Simulation summary

[DFT-r2SCAN] LaAlO3 [Imma], zinc replacing aluminum (Zn_Al), 25% Zn doping: lattice parameter a = 5.380 Å, unit-cell parameter b = 7.664 Å, cell length c = 5.460 Å, average of the 6 shortest interatomic distances from the doping site = 2.016 Å, ΔV/V (per-atom volumes) = 3.479 %
[DFT-PBEsol] α-Ti [P63/mmc], (11-20) surface, 10.3 Å film: workfunction = 2.61 eV [expt.: Ti (P63/mmc): work function 4.1 eV (approximate value, photoelectric threshold)]